[r2SCAN] La6YMg (P4/mmm): unscreened plasma frequency = 2.20 eV, Fermi velocity vF (rms) = 2.40 ×10⁵ m/s, electrical resistivity times electron MFP = 27.2 ×10⁻¹⁶ Ω m², smallest principal plasma frequency = 2.19 eV, largest principal value of ωp = 2.22 eV, product of bulk resistivity and mean free path (ρ0λ) along the optimal axis = 26.6 ×10⁻¹⁶ Ω m²
[r2SCAN] monoclinic Mg3In4Sn (C2/m): unscreened plasma frequency = 7.38 eV, Fermi velocity vF (rms) = 10.9 ×10⁵ m/s, electrical resistivity times electron MFP = 10.6 ×10⁻¹⁶ Ω m², smallest principal plasma frequency = 6.37 eV, largest principal value of ωp = 8.09 eV, product of bulk resistivity and mean free path (ρ0λ) along the optimal axis = 9.40 ×10⁻¹⁶ Ω m²
[r2SCAN] hexagonal YAg6Al4 (P-6m2): unscreened plasma frequency = 5.41 eV, Fermi velocity vF (rms) = 7.88 ×10⁵ m/s, electrical resistivity times electron MFP = 14.3 ×10⁻¹⁶ Ω m², smallest principal plasma frequency = 5.09 eV, largest principal value of ωp = 6.00 eV, product of bulk resistivity and mean free path (ρ0λ) along the optimal axis = 11.0 ×10⁻¹⁶ Ω m²
[r2SCAN] orthorhombic La5Pt2Au2 (Cmce): unscreened plasma frequency = 2.20 eV, Fermi velocity vF (rms) = 2.32 ×10⁵ m/s, electrical resistivity times electron MFP = 26.0 ×10⁻¹⁶ Ω m², smallest principal plasma frequency = 1.95 eV, largest principal value of ωp = 2.42 eV, product of bulk resistivity and mean free path (ρ0λ) along the optimal axis = 22.2 ×10⁻¹⁶ Ω m²
[r2SCAN+rVV10] tetragonal CaY2Bi2 (P4/mbm): unscreened plasma frequency = 1.42 eV, Fermi velocity vF (rms) = 2.89 ×10⁵ m/s, electrical resistivity times electron MFP = 75.9 ×10⁻¹⁶ Ω m², smallest principal plasma frequency = 1.29 eV, largest principal value of ωp = 1.48 eV, product of bulk resistivity and mean free path (ρ0λ) along the optimal axis = 72.2 ×10⁻¹⁶ Ω m²
[r2SCAN+rVV10] hexagonal Ba2RhCu (P63/mmc): unscreened plasma frequency = 2.05 eV, Fermi velocity vF (rms) = 4.24 ×10⁵ m/s, electrical resistivity times electron MFP = 52.3 ×10⁻¹⁶ Ω m², smallest principal plasma frequency = 1.76 eV, largest principal value of ωp = 2.51 eV, product of bulk resistivity and mean free path (ρ0λ) along the optimal axis = 35.9 ×10⁻¹⁶ Ω m²
[r2SCAN] trigonal TiPd2Zn2In (P-3m1): unscreened plasma frequency = 3.34 eV, Fermi velocity vF (rms) = 3.13 ×10⁵ m/s, electrical resistivity times electron MFP = 15.3 ×10⁻¹⁶ Ω m², smallest principal plasma frequency = 2.91 eV, largest principal value of ωp = 3.53 eV, product of bulk resistivity and mean free path (ρ0λ) along the optimal axis = 14.0 ×10⁻¹⁶ Ω m²
[r2SCAN] tetragonal Sc4Co3Ga (P4/mmm): unscreened plasma frequency = 4.04 eV, Fermi velocity vF (rms) = 4.49 ×10⁵ m/s, electrical resistivity times electron MFP = 14.9 ×10⁻¹⁶ Ω m², smallest principal plasma frequency = 3.93 eV, largest principal value of ωp = 4.09 eV, product of bulk resistivity and mean free path (ρ0λ) along the optimal axis = 14.4 ×10⁻¹⁶ Ω m²
[r2SCAN] orthorhombic Gd3MnB7 (Cmcm): unscreened plasma frequency = 2.22 eV, Fermi velocity vF (rms) = 2.92 ×10⁵ m/s, electrical resistivity times electron MFP = 31.2 ×10⁻¹⁶ Ω m², smallest principal plasma frequency = 1.90 eV, largest principal value of ωp = 2.62 eV, product of bulk resistivity and mean free path (ρ0λ) along the optimal axis = 23.1 ×10⁻¹⁶ Ω m²
[r2SCAN] CaNiPdP2 (I-4m2): unscreened plasma frequency = 4.81 eV, Fermi velocity vF (rms) = 5.80 ×10⁵ m/s, electrical resistivity times electron MFP = 12.5 ×10⁻¹⁶ Ω m², smallest principal plasma frequency = 4.28 eV, largest principal value of ωp = 5.72 eV, product of bulk resistivity and mean free path (ρ0λ) along the optimal axis = 9.42 ×10⁻¹⁶ Ω m²
[r2SCAN] orthorhombic Ni6Cu5Al (Immm): unscreened plasma frequency = 4.80 eV, Fermi velocity vF (rms) = 4.04 ×10⁵ m/s, electrical resistivity times electron MFP = 9.41 ×10⁻¹⁶ Ω m², smallest principal plasma frequency = 4.47 eV, largest principal value of ωp = 5.00 eV, product of bulk resistivity and mean free path (ρ0λ) along the optimal axis = 8.56 ×10⁻¹⁶ Ω m²
[r2SCAN] monoclinic HfNb5C6 (C2/m): unscreened plasma frequency = 5.83 eV, Fermi velocity vF (rms) = 6.75 ×10⁵ m/s, electrical resistivity times electron MFP = 10.1 ×10⁻¹⁶ Ω m², smallest principal plasma frequency = 5.42 eV, largest principal value of ωp = 6.04 eV, product of bulk resistivity and mean free path (ρ0λ) along the optimal axis = 9.46 ×10⁻¹⁶ Ω m²
[r2SCAN] Sc6AsP2S3 (C2/m): unscreened plasma frequency = 4.44 eV, Fermi velocity vF (rms) = 6.18 ×10⁵ m/s, electrical resistivity times electron MFP = 16.2 ×10⁻¹⁶ Ω m², smallest principal plasma frequency = 3.99 eV, largest principal value of ωp = 4.78 eV, product of bulk resistivity and mean free path (ρ0λ) along the optimal axis = 14.3 ×10⁻¹⁶ Ω m²
[r2SCAN] tetragonal Ba3Nb2O7 (I4/mmm): unscreened plasma frequency = 3.31 eV, Fermi velocity vF (rms) = 5.29 ×10⁵ m/s, electrical resistivity times electron MFP = 24.4 ×10⁻¹⁶ Ω m², smallest principal plasma frequency = 0.94 eV, largest principal value of ωp = 3.99 eV, product of bulk resistivity and mean free path (ρ0λ) along the optimal axis = 16.8 ×10⁻¹⁶ Ω m²
[r2SCAN+U] trigonal BiCoPtO6 (P-31c): unscreened plasma frequency = 1.42 eV, Fermi velocity vF (rms) = 1.58 ×10⁵ m/s, electrical resistivity times electron MFP = 53.3 ×10⁻¹⁶ Ω m², smallest principal plasma frequency = 1.30 eV, largest principal value of ωp = 1.63 eV, product of bulk resistivity and mean free path (ρ0λ) along the optimal axis = 39.9 ×10⁻¹⁶ Ω m²
[r2SCAN] cubic Ho4RhCd (F-43m): unscreened plasma frequency = 1.61 eV, Fermi velocity vF (rms) = 1.77 ×10⁵ m/s, electrical resistivity times electron MFP = 37.2 ×10⁻¹⁶ Ω m²
[r2SCAN] cubic La4NiZn (F-43m): unscreened plasma frequency = 1.41 eV, Fermi velocity vF (rms) = 1.64 ×10⁵ m/s, electrical resistivity times electron MFP = 43.7 ×10⁻¹⁶ Ω m²
[r2SCAN] orthorhombic Ca2MnB10 (Pbam): unscreened plasma frequency = 1.14 eV, Fermi velocity vF (rms) = 3.19 ×10⁵ m/s, electrical resistivity times electron MFP = 132 ×10⁻¹⁶ Ω m², smallest principal plasma frequency = 0.87 eV, largest principal value of ωp = 1.48 eV, product of bulk resistivity and mean free path (ρ0λ) along the optimal axis = 85.0 ×10⁻¹⁶ Ω m²
[r2SCAN] orthorhombic ZrCuAg2 (Pmm2): unscreened plasma frequency = 4.24 eV, Fermi velocity vF (rms) = 5.16 ×10⁵ m/s, electrical resistivity times electron MFP = 14.6 ×10⁻¹⁶ Ω m², smallest principal plasma frequency = 2.70 eV, largest principal value of ωp = 5.64 eV, product of bulk resistivity and mean free path (ρ0λ) along the optimal axis = 8.78 ×10⁻¹⁶ Ω m²
[r2SCAN] cubic MgCuAgAu (F-43m): unscreened plasma frequency = 8.56 eV, Fermi velocity vF (rms) = 12.6 ×10⁵ m/s, electrical resistivity times electron MFP = 8.52 ×10⁻¹⁶ Ω m²
[r2SCAN] HfNbCAs (P-6m2): unscreened plasma frequency = 2.20 eV, Fermi velocity vF (rms) = 3.71 ×10⁵ m/s, electrical resistivity times electron MFP = 45.5 ×10⁻¹⁶ Ω m², smallest principal plasma frequency = 2.05 eV, largest principal value of ωp = 2.27 eV, product of bulk resistivity and mean free path (ρ0λ) along the optimal axis = 42.0 ×10⁻¹⁶ Ω m²
[r2SCAN] hexagonal La10Ga3As3 (P-62m): unscreened plasma frequency = 1.57 eV, Fermi velocity vF (rms) = 1.92 ×10⁵ m/s, electrical resistivity times electron MFP = 41.5 ×10⁻¹⁶ Ω m², smallest principal plasma frequency = 1.52 eV, largest principal value of ωp = 1.60 eV, product of bulk resistivity and mean free path (ρ0λ) along the optimal axis = 40.8 ×10⁻¹⁶ Ω m²
[r2SCAN] Ni4PtGa (Imma): unscreened plasma frequency = 4.14 eV, Fermi velocity vF (rms) = 3.03 ×10⁵ m/s, electrical resistivity times electron MFP = 11.4 ×10⁻¹⁶ Ω m², smallest principal plasma frequency = 3.52 eV, largest principal value of ωp = 4.49 eV, product of bulk resistivity and mean free path (ρ0λ) along the optimal axis = 8.66 ×10⁻¹⁶ Ω m²
[r2SCAN] hexagonal CaAlGe (P-6m2): unscreened plasma frequency = 2.44 eV, Fermi velocity vF (rms) = 4.74 ×10⁵ m/s, electrical resistivity times electron MFP = 40.8 ×10⁻¹⁶ Ω m², smallest principal plasma frequency = 1.66 eV, largest principal value of ωp = 2.75 eV, product of bulk resistivity and mean free path (ρ0λ) along the optimal axis = 32.4 ×10⁻¹⁶ Ω m²